DFT results

[HSE06] Al7BN8 (space group Cm), tungsten interstitial defect, chemically ordered alloy (remark: this charge state isn't settled): dNN(W–B) at q = -2 = 1.88 Å, dNN(W–B) at q = -3 = 1.90 Å